1. gas-phase ion-pair formation e⁻ + GaCl3(py) → GaCl2(py)⁺ + Cl⁻ + e⁻, py: pyridine: PBE0-D3(BJ)//ωB97X-D3(BJ) (remark: not checked against measurements) thermochemical threshold energy at 0 K 6.96 eV
2. clean (110) surface of copper, HfCl4 adsorbed, 1.08 nm² cell, gas at 10 Pa: transition-state theory on r2SCAN+rVV10 log10 of the equilibrium fractional coverage by the intact molecule, ignoring reactions (250 °C) 0.0
3. a-Si3N4 with 4.3 NH2/nm² and 4.3 NH/nm², reaction [C2H3O2]* + Mo(CO)6 → [C2H3O2]Mo(CO)5* + CO at a full inhibitor layer of acetic acid (bound by AcOH + NH2* → C2H3O2* + NH3; 4.3 per nm²), less one molecule per cell,, 1.16 nm² cell: r2SCAN+rVV10 (remark: not checked against measurements; its edge-sharing tetrahedra may be unusually reactive; one patch of a glass that a learned potential made; the slab has a lower form) transition-state energy (relative to the separated reactants) 0.57 eV, activation barrier (from the adsorbed state) 1.20 eV, reaction energy (from the separated reactants to the adsorbed products) 0.03 eV, reaction energy (from the separated reactants to the separated products) 0.20 eV
4. Si-I, Ga–Mn complex (Ga_{Si}–Mn_{i}), in its lowest form at each charge: HSE06 relaxation volume (charge 0) 9.7 Å³, slope of the formation energy with tensile biaxial strain in the (001) plane (charge 0, minimum over orientations) -81 meV/%, slope of the formation energy with tensile biaxial strain in the (001) plane (charge 0, maximum over orientations) -71 meV/%, slope of the formation energy with tensile strain under uniaxial stress along [110] (charge 0, minimum over orientations) -40 meV/%, slope of the formation energy with tensile strain under uniaxial stress along [110] (charge 0, maximum over orientations) -27 meV/%
5. the reaction Al(CH3)2* + RuCl4* → Al(CH3)2Cl* + RuCl3* on Ru(0001): RPBE//rev-vdW-DF2 (remark: only an estimate, as no saddle converged) activation barrier from the separately adsorbed reactants 0.67 eV
6. an interstitial H2 molecule in amorphous In-Zn oxide (In:Zn = 5:1), mean over sites beside voids: HISS + transition-state theory with r2SCAN prefactors (remark: a learned potential made the glass; not checked against measurements) log10 of the lowest-barrier hop's rate per second (charge 0, H2 moves to another place, at 100 °C) 0.1, log10 of the lowest-barrier hop's rate per second (charge 0, H2 moves to another place, at 250 °C) 3.6, log10 of the lowest-barrier hop's rate per second (charge 0, H2 moves to another place, at 400 °C) 5.5
7. bilayer of α-In2Se3-type In2S3 (fourfold side down) midway between AbBcA BaAcB and AbBcA CbBaC stacking, sites lettered from the bottom, anions in capitals: r2SCAN+rVV10 (remark: not checked against measurements; rough, as the gap is nearly or fully closed; a layer's own planes slip at some shifts, so it may keep its form only by symmetry) energy relative to AbBcA BaAcB stacking 21.07 meV per unit cell, interlayer spacing between the facing atomic planes 3.151 Å, electrostatic potential step (vacuum above minus below) -3169.7 mV
8. OH-terminated amorphous SiO2 (4.1 OH nm⁻²), full inhibitor layer of butylamine (bound by BuNH2 + OH* → C4H10N* + H2O), 1.45 nm² cell, 3.4 molecules per nm²: optB88-vdW//r2SCAN+rVV10 (remark: r2SCAN+rVV10 missed its lab check on layers' densities and losses; one patch of a glass that a learned potential made; the full layer is unfavourable at 200 °C and 100 Pa; the slab has a lower form; this layer may not form) mean reaction energy per molecule 0.02 eV, reaction energy of putting back the most weakly held molecule 0.16 eV
9. amorphous ternary oxide containing indium and zinc in a mole ratio of 1 to 2, O atom (bonded to 2 In and 2 Zn; 3.19 Å from the defect) at an O vacancy (charge +2; the missing O was bonded to 2 In and 2 Zn; nearest metals In at 2.2 Å, Zn at 2.3 Å, Zn at 2.4 Å, In at 2.6 Å and Zn at 3.4 Å): LAK on r2SCAN geometries (remark: such values missed their lab check; a learned potential made the glass; includes a lasting rearrangement of the glass) quadrupole coupling C_Q of ¹⁷O 1.72 MHz
10. rutile IrO2, r2SCAN structure: r2SCAN + spin-orbit coupling + Boltzmann transport with a constant relaxation time (remark: the same calculation in r2SCAN missed its lab check on Hall coefficients for a constant mean free path) ordinary weak-field Hall coefficient at 295 K (negative if electron-like) (field along a) 3.01 ×10⁻¹⁰ m³/C, ordinary weak-field Hall coefficient at 295 K (negative if electron-like) (field along c) -2.85 ×10⁻¹⁰ m³/C, ordinary weak-field Hall coefficient at 295 K (negative if electron-like) (averaged over directions) 1.05 ×10⁻¹⁰ m³/C
11. O-site N dopant in amorphous InGaZnO (In/Ga/Zn = 5/1/6), at an O site originally bonded to Ga at 1.83 Å, Zn at 1.90 Å, In at 2.20 Å: HSE06 (remark: a learned potential made the glass; not checked against measurements, and a related check on crystals missed; a single hole may be bound too weakly; one site in one model) transition level below conduction band (+1/0) 0.03 eV, transition level below conduction band (0/-1) -0.04 eV, transition level above valence band (+1/0) 2.00 eV, transition level above valence band (0/-1) 2.07 eV
12. the reaction CH3* → CH2* + H* on Al-terminated θ-CuAl2(001) precovered with 8.2 CH3 per nm², 1.46 nm² cell: rev-vdW-DF2 (remark: not checked against measurements; the surface itself rearranges; the layer rearranges into a higher form than its reference, and a lower one may exist) reaction energy (each species adsorbed separately) 0.17 eV
13. F occupying the oxygen site in a-InGaZnO4 cooled from the melt at 3 K/ps, mean over sites: DD-PBE0 (remark: a learned potential made the glass; not checked against measurements; some sites trap no further electrons; some of its traps are shallow in r2SCAN, and may ionise in a larger cell) transition level below conduction band (+1/-1) -0.33 eV
14. gas-phase reaction AgCl(NH3) → AgCl + NH3: ωB97M-V//PBE0-D3(BJ) (remark: not checked against measurements) bond dissociation enthalpy at 298 K 117.6 kJ/mol, Gibbs energy of reaction at 298 K and 1 bar 77 kJ/mol, Gibbs energy of reaction at 500 K and 1 bar 49 kJ/mol, Gibbs energy of reaction at 700 K and 1 bar 21 kJ/mol
15. interstitial molecular O2 in amorphous indium zinc oxide (In:Zn = 1:1), at a site beside a void where it rests at charge 0 as a triplet O2 molecule, with O bonded to In at 2.60 Å, and O bonded to Zn at 2.29 Å, Zn at 2.40 Å: r2SCAN (remark: a learned potential made the glass; not checked against measurements, and a related check on crystals missed; one site in one model; includes a lasting rearrangement of the glass; in a larger cell the conduction band may take its electrons) transition level below conduction band (-1/-2) -0.16 eV
16. W (space group #229), 71° mixed 1/2⟨111⟩ dislocation, Burgers vector 1/2⟨111⟩, line along ⟨111⟩, glide plane (110), dipole array with cores 22 Å apart: PBEsol (remark: not checked against measurements) core energy (core radius b) 0.699 eV/Å, line energy (core and elastic parts) 2.110 eV/Å, prelogarithmic elastic factor 0.792 eV/Å, excess volume per unit length 3.0 Å³/Å
17. hydroxylated MgO(111), with 13.1 bridging OH per nm², band of the antisymmetric C-H stretch of CH3 bonded to Si (6 modes per cell) at the reacting site after the step O-H* + SiMe3(NMe2) → O-SiMe3* + HNMe2, 0.9 nm² cell: r2SCAN+rVV10 (remark: not checked against measurements; the product may have lower forms) infrared intensity (per cell, field normal to the surface) 40 km/mol
18. gas-phase dissociative ionization e⁻ + AlMe(NHtBu) → AlMe + NHtBu⁺ (rearranged) + 2 e⁻: ωB97M-V//ωB97X-D3(BJ) (remark: not checked against measurements) thermochemical threshold energy at 0 K 7.46 eV
19. electron-impact dissociative attachment of ZrHF3 gas forming ZrHF2 and F⁻: PBE0-D3(BJ)//ωB97X-D3(BJ) (remark: not checked against measurements) thermochemical threshold energy at 0 K 3.48 eV
20. cassiterite (O2Sn), Mg substituting for Sn (Mg_{Sn}), charge +1, spin 3/2, about Cs symmetry, nucleus: Mg with 6 O at 1.96 to 2.22 Å, part of the defect, 2.18 Å from the atom with the most spin: r2SCAN on HSE06 geometries (remark: a lower, rearranged state exists; the ground state is unsure; the isotropic part lacks core polarization) isotropic ²⁵Mg hyperfine coupling a 1.65 MHz, axial ²⁵Mg hyperfine coupling b (A∥ = a + 2b) 0.04 MHz
21. bare Cu(111) vs. a-HfO2 (6.7 OH/nm²), initial uptake of HfI4 after the inhibitor acetylacetone (enol) (100 Pa; a layer with a one-molecule gap in each cell wherever it stays), precursor at 10 Pa: transition-state theory on r2SCAN+rVV10 (no better than guessing on published processes) (remark: this method missed its lab check on sticking probabilities; first steps on ideal surfaces, not a film's selectivity; one patch of a glass that a learned potential made; this approach missed its lab check on selectivity; uptake on Cu(111) may be too high; uptake on HfO2 is rough) log10 of the uptake rate on Cu(111) over that on HfO2 (250 °C) 3.8, log10 of the uptake rate on Cu(111) over that on HfO2 (350 °C) 4.1
22. HfO2 (space group #29), W interstitial (W_{i}): r2SCAN with HSE06 band edges (remark: a lower state may be missing; spin-orbit coupling matters here, and is left out; less sure for a partly filled d or f shell; an unsure finite-size correction; a charge may not be stable; the host's gap may be too narrow) transition level above valence band (+4/+3) 2.56 eV, transition level below conduction band (+4/+3) 3.52 eV
23. Ta-terminated rock-salt TaN(111) / MnP-type NiSi(010) junction, listed from the bottom up, matched at 10:3 surface cells, strained by up to 1.7%, each crystal's close-packed rows turned from the last one's by 7°: r2SCAN (remark: an idealized interface; a lower structure may exist) interlayer spacing (between the lower TaN and the upper NiSi) 2.10 Å, shortest N-Si distance (between the lower TaN and the upper NiSi) 3.44 Å, shortest N-Ni distance (between the lower TaN and the upper NiSi) 3.32 Å, shortest Ta-Si distance (between the lower TaN and the upper NiSi) 2.56 Å, shortest Ta-Ni distance (between the lower TaN and the upper NiSi) 2.52 Å
24. Au2La (space group #191), r2SCAN structure: HSE06 (remark: the lattice has imaginary phonons at 295 K in one or more functionals) ballistic conductance per area (across the (0001) plane) 0.456 ×10¹⁵ S/m², ballistic conductance per area (across the (10-10) plane) 0.629 ×10¹⁵ S/m², ballistic conductance per area (across the (11-20) plane) 0.644 ×10¹⁵ S/m², ballistic conductance per area (across the (10-11) plane) 0.578 ×10¹⁵ S/m²